Crystal & Space group & Functional & Result \\
\hline
GdYAsI$_{2}$ & P3m1, trigonal & r2SCAN+rVV10 & nearest neighbours (Y–As) 2.85 Å; nearest neighbours (Gd–As) 2.88 Å; nearest neighbours (Y–I) 3.13 Å; nearest neighbours (Gd–I) 3.15 Å \\
intermetallic Nb$_{6}$RhGa & Pm-3, cubic & DFT-r2SCAN & nearest neighbours (Nb–Nb) 2.53 Å; nearest neighbours (Nb–Rh) 2.87 Å; nearest neighbours (Nb–Ga) 2.89 Å \\
barium copper phosphide (BaCuP) & P-6m2, hexagonal & DFT-r2SCAN & nearest neighbours (Cu–P) 2.41 Å; nearest neighbours (Ba–Cu) 3.33 Å \\
HgCdPBr & Pmma & r2SCAN+rVV10 & nearest neighbours (Hg–P) 2.40 Å; nearest neighbours (Cd–P) 2.51 Å; nearest neighbours (Cd–Br) 2.72 Å \\
FrRbAt$_{2}$O$_{6}$ & Pm, monoclinic & DFT-r2SCAN & nearest neighbours (At–O) 1.94 Å; nearest neighbours (Rb–O) 3.14 Å; nearest neighbours (Fr–O) 3.20 Å \\
C$_{11}$H$_{16}$O$_{5}$ & P-1, triclinic & r2SCAN+rVV10 & nearest neighbours (H–O) 1.02 Å; nearest neighbours (C–H) 1.09 Å; nearest neighbours (C–O) 1.21 Å \\
CdVF6 & P-1 & r2SCAN+U & nearest neighbours (V–F) 1.84 Å; nearest neighbours (Cd–F) 2.20 Å \\
intermetallic MnCoSn & Pmmn, orthorhombic & DFT-r2SCAN & nearest neighbours (Co–Sn) 2.50 Å; nearest neighbours (Mn–Co) 2.58 Å \\